Calculated properties

| Formula | Space group | Theory | Remark | Mixing energy relative to MgGa2O4 and CdGa2O4 in the R3m structure [meV atom⁻¹] |
|---|---|---|---|---|
| rhombohedral MgCdGa4O8 | R3m, no. 160 | WC | doubtful: it includes the strain energy of another functional's geometry | -3.253 |